Calculated properties

crystal  symmetry  case  functional  remark  result
regular Ge-Ge bond plus O near the GeO2-on-Ge(001) interface  -  1.1 Å into the Ge from interface 1  DFT-r2SCAN  one site in one model; not checked against measurements  E_bind of O (isolated-atom reference, positive = stable against loss of the atom), same charge 0 with and without the atom 5.32 eV; dissociation energy to release a free O atom with the Fermi level at the VBM of Ge (positive if bound) 5.32 eV; binding energy referenced to a single O atom in vacuum (Fermi level midway between the Ge VBM and CBM, positive for exothermic binding) 5.32 eV; binding energy referenced to a single O atom in vacuum (n-type limit with EF at the Ge CBM, positive for exothermic binding) 5.32 eV
the aqueous cleavage of the In-O bond of In(OH)2(H2O)-OZn(OH)(H2O)2 (a cluster model of an oxide of In, Ga, Zn or Sn, such as IGZO or ITO) by H2O2 (keeping its O-O bond)  -  3 further explicit waters, etchant at 1 mol/L, a path on which the metal first binds the new group  LC-ωPBE-D3(BJ)/SMD//B3LYP-D4  this method missed its lab check; in ωB97M-V/SMD it lies below a neighboring minimum, so is no barrier from that side; includes the metal's uptake of water; the metal may hold too few waters; forms with a further bridge, which can be much lower, were left out  free energy of the hydrogen-transfer transition state TS2 with respect to the isolated reactants at 25 °C -0.6 kJ/mol
clean (0001) surface of Co  -  reaction SiCl4 → SiCl3* + Cl* (dissociative adsorption), 0.84 nm² cell  r²SCAN+rVV10  not checked against measurements; other bonds change too  product energy referenced to the separated reactants -2.25 eV
quartz (silica)  No. 154  Re substituting for Si, charge +1, spin 1, about C2 symmetry, nucleus: O with 2 Si at 1.60 to 1.62 Å, 3.99 Å from the atom with the most spin, mean of 2 alike  r²SCAN on HSE06 geometries  in a test radical the isotropic part was over 25% off the all-electron value  isotropic hyperfine parameter a for ¹⁷O -0.51 MHz; axial component of the ¹⁷O hyperfine tensor, (A∥ − A_iso)/2 -0.36 MHz
amorphous Ga-Zn mixed oxide with a molar Ga-to-Zn ratio of 1:5  -  Zn atom (bonded to 3 O; to 4 O without the defect; 2.71 Å from the defect) at an O vacancy (charge +2; the missing O was bonded to 1 Ga and 3 Zn; nearest metals Ga at 2.0 Å, Zn at 2.1 Å, Zn at 2.6 Å, Zn at 2.7 Å and Ga at 3.2 Å)  LAK on r²SCAN geometries  such values missed their lab check; a learned potential made the glass  electric quadrupole interaction constant C_Q(⁶⁷Zn) 47.1 MHz
non-crystalline In–Ga–Zn oxide with [In]:[Ga]:[Zn] = 2:1:2  -  In atom (with a share of the trapped electrons; neighbours O at 2.05, 2.21 and 2.22 Å; nearest metal Zn at 2.71 Å; 3.73 Å from the defect) at interstitial H (charge -1; as a hydroxyl; nearest metals In at 2.7 Å, Zn at 2.7 Å, Zn at 2.7 Å, Ga at 2.9 Å and Zn at 3.0 Å)  r²SCAN ΔSCF  not checked against measurements; a learned potential made the glass; metals trap two of the electrons, and in HSE06 such forms are almost never as stable as charge +1; includes a lasting rearrangement of the glass; without the cell's charged background, about 0.2 eV higher per unit of positive charge  In 3d core-level shift (CLS) from the mean In binding energy in the pristine film -0.34 eV
the reaction Co(tmeda)Cl2* → Co(CH3N(CH2)CH2CH2N(CH3)CH3)Cl2* + H* on Co/Si-terminated CoSi(100) precovered with 14.1 Si per nm²  -  1.56 nm² cell, tmeda: tetramethylethylenediamine  r²SCAN+rVV10//rev-vdW-DF2  the same calculation in rev-vdW-DF2 missed its lab check on clean surfaces' barriers; the surface itself rearranges; the energy of spin polarization is rev-vdW-DF2's; the clean surface was searched harder than the layer; the slab's lower magnetic state isn't used; it binds differently on the clean surface  change in apparent activation energy relative to the clean surface, both measured from the gas phase 2.17 eV
amorphous In-Zn mixed oxide with a molar In-to-Zn ratio of 1:1  -  Zn atom (neighbours O at 1.91, 1.94, 2.16 and 2.26 Å; nearest metal Zn at 2.87 Å; 1.75 Å from the defect) at an O vacancy (charge +2; the missing O was bonded to 3 In and 1 Zn; nearest metals Zn at 1.8 Å, In at 2.5 Å, In at 2.7 Å, In at 2.7 Å and Zn at 3.0 Å)  LAK on r²SCAN geometries  such values missed their lab check; a learned potential made the glass; includes a lasting rearrangement of the glass  electric quadrupole interaction constant C_Q(⁶⁷Zn) 44.8 MHz; quadrupole asymmetry parameter η 0.76
single-layer NbOI2-type NbOFCl in which Cl and F occupy alternate bridge sites and each short metal pair straddles a bridging Cl  -  in a form with the cell's two metals shifted opposite ways, on its own relaxed lattice  DFT-r2SCAN  not checked against measurements  ΔE relative to the polar phase -20.44 meV per 8-atom cell
bare (10-10) surface of AlN  -  band of the C-H stretch of CH3 bonded to N (the 2nd highest in wavenumber of 6 such; 2 modes per cell) at the reacting site after the step Hf(NMe2)4 → Hf(NMe2)3* + NMe2*, 0.9 nm² cell  r²SCAN+rVV10  the product may have lower forms  intensity-weighted harmonic frequency ΣI_iω_i/ΣI_i 3140 cm-1; anharmonic vibrational frequency in the Morse approximation 3007 cm-1; vibrational wavenumber in the harmonic approximation with hydrogen exchanged for deuterium 2320 cm-1
surface-fluorinated α-Al2O3(0001), 10.2 F nm⁻²  -  reaction Al(PEt3)* + 3 F* → Al vacancy + AlF3(PEt3)(g) at a top Al atom (originally bonded to 3 F and 3 O), in a rebuilt form of the surface, 1.37 nm² cell  RPBE//r²SCAN+rVV10  not checked against measurements; the surface has many rebuilt forms, and lower ones may exist  energy cost of releasing the etch product from the surface into the gas phase 2.35 eV
m-zirconia  -  Hf substituting for Zr adjacent to N substituting for O, charge +2, spin 1/2, on the O site with 3 Zr at a mean 2.09 Å, about C1 symmetry, nucleus: O with 1 Hf at 2.13 Å and 3 Zr at 2.14 to 2.29 Å, 2.61 Å from the atom with the most spin  r²SCAN on HSE06 geometries  -  ¹⁷O quadrupole coupling constant -0.89 MHz; spin density integrated over the atom's Voronoi cell 0.012 electrons
initially bare anatase TiO2(001), after adsorbing 10.9 HBr per nm²  -  reaction HBr(g) → HBr(surface, split or whole), 1.28 nm² cell  r²SCAN+rVV10  not checked against measurements; a lower structure may exist; a rebuilt layer, which a real surface needn't reach; the starting surface has a lower form  mean energy of reaction for building up this coverage from zero -0.95 eV; mean energy change of the reaction on going from 7.0 nm⁻² to this coverage -0.35 eV
non-crystalline In–Ga–Zn oxide with [In]:[Ga]:[Zn] = 3:1:1  -  Zn atom (bonded to 4 O; 2.66 Å from the defect) at an O vacancy (charge 0; the missing O was bonded to 1 In and 2 Ga; nearest metals In at 1.5 Å, Ga at 1.6 Å, Ga at 2.4 Å, Zn at 2.7 Å and In at 3.4 Å)  HSE06 on r²SCAN geometries  such values missed their lab check; a learned potential made the glass  electric quadrupole interaction constant C_Q(⁶⁷Zn) -15.8 MHz
planar-constrained hexagonal h-GaN with 8.33% of the cations replaced by Be and 8.33% by Si  -  stress-free, one quasi-random Ga40Be4Si4N48 cell  DFT-PBEsol  not checked against measurements  cell parameter a 3.243 Å; unit-cell dimension along the c axis 4.711 Å
clean (111) surface of iridium  -  band of the rock of NH2 bonded to two Ir (2 modes per cell) at the reacting site after the step N2H4 → NH2* + NH2* (N2H4 dissociates at its N-N bond), 1.0 nm² cell  r²SCAN+rVV10  not checked against measurements; the product may have lower forms  IR intensity per cell with the field normal to the surface 0.0 km/mol
ordered AlSb0.5As0.5  No. 115  Sr substituting for Al, an ordered alloy  DFT-HSE06  a charge may not be stable; unreliable, as a larger cell changes the relaxation energy greatly; not checked against measurements  Franck–Condon relaxation energy on electron trapping by the 0 charge state 0.25 eV; mean phonon energy Eph for capture of an electron by the 0 charge state 30 meV
gaseous Al(SiH3)2  -  name: bis(silyl)aluminium  binary-encounter-Bethe (BEB) theory on Hartree-Fock orbitals with an ωB97M-V threshold  this method missed its lab check  peak electron-impact total ionization cross section (TICS) 13.2 Å²
Si on Hf's site near the interface of monoclinic HfO2(001) on amorphous SiO2  -  5.8 Å into the monoclinic HfO2 from interface 1, at a site bonded to 7 O  DFT-HSE06  one site in one model; this method missed its lab check  unrelaxed (vertical) level for charge -1→-2, measured up from the VBM of monoclinic HfO2 6.05 eV; E_rel (q: -1 → -2, after the vertical transition) 1.11 eV; unrelaxed (vertical) level for charge -2→-1, measured up from the VBM of monoclinic HfO2 3.64 eV; E_rel (q: -2 → -1, after the vertical transition) 1.31 eV; configuration-coordinate difference ΔQ between the -1 and -2 charge states 2.3 amu^½ Å
substitutional Cu on an In site near the amorphous HfO2/amorphous In3GaZn2O8 interface  -  0.6 Å into the amorphous In3GaZn2O8 from interface 2, at a site bonded to 6 O, Fermi level at the VBM of amorphous In3GaZn2O8, against fcc Cu and tetragonal In  HISS  one site in one model; not converged with the cell's size; a hybrid's energy for a metal is a doubtful reference; not checked against measurements  ΔHf (q = 0) 4.28 eV
surface dissociation step SiH3F* + * → SiH3* + F* on Si/Ti-terminated Ti5Si3(0001)  -  -  RPBE//rev-vdW-DF2  not checked against measurements; the program warned about an electronic state  reaction energy E_rxn, non-interacting separate adsorbates -0.82 eV
amorphous In-Ga mixed oxide with a molar In-to-Ga ratio of 1:5  -  O atom (of a hydroxyl; neighbours Ga at 1.88 Å (which has 4 O), In at 2.14 Å (6 O); H at 0.973 Å; 0.97 Å from the defect) at interstitial H (charge +1; as a hydroxyl; nearest metals Ga at 2.4 Å, Ga at 2.6 Å, In at 2.7 Å, Ga at 2.9 Å and Ga at 3.6 Å), 1 eV broadening, energy scale calibrated to ZnO's measured peak  r²SCAN with a full core hole  such values missed their lab check; a learned potential made the glass  rising-edge energy at 0.25 Mb in the O K-edge absorption spectrum 534.27 eV; centre of gravity of the oxygen K-edge X-ray absorption spectrum over 528–548 eV 539.52 eV; O K-edge XAS peak position (1st of 2 peaks) 536.4 eV; absorption peak position E_peak at the O K edge (peak 2 of 2) 539.5 eV
mono-H-terminated Si(111), one H per top-layer Si  -  etch step Br2(g) → Br (on a further H) + Br (on a further Si), with the surface's Si-Si and Si-H parted, which frees HBr, with the surface's Si-H formed (the first reaction of Br2 near the Si-Si back bond of (*Si)2SiBr2; once the site has reacted with 1 HBr), 1.15 nm² cell  r²SCAN+rVV10  -  Br-Br distance at the transition state, a bond that the reaction breaks 2.69 Å; lower-bound estimate of the imaginary harmonic frequency at the transition state 312 cm-1
short-circuited Mo(110)/Hf0.5Zr0.5O2(001)/Mo(110) capacitor with a polar Pca2_1 film  -  8 cation planes thick, ordered alloy, at +2% biaxial strain, bcc Mo strained to fit the film, abrupt single-domain model, polarization counted from cubic fluorite  r²SCAN+rVV10  not checked against measurements  out-of-plane electric field Ez inside the film (negative if antiparallel to P) 0.8 MV/cm